Simulation summary

Formula & Space group & System & Method & Work function [eV] \\
\hline
MnPtAl & P63/mmc & (10-13) surface & DFT (r2SCAN) & 4.30 \\
BiSc$_2$P & R$\bar{3}$m & (10$\bar{1}$4) face & DFT (r2SCAN) & 4.16 \\
MoSi2-type CuHf$_2$ & I4/mmm & (103) face & DFT (r2SCAN) & 4.12 \\
GaRuCo$_2$ & Fm$\bar{3}$m & (331) face & DFT (r2SCAN) & 4.58 \\